Simulation summary

crystal & symmetry & system & theory & result \\
\hline
orthorhombic YSe2 & Immm, #71 & (011) face & r2SCAN+rVV10 & surface energy per unit area 0.45 J m⁻² \\
YAP (YAlO3) & - & - & r2SCAN+U & magnetization M 0.00 μ_B/atom \\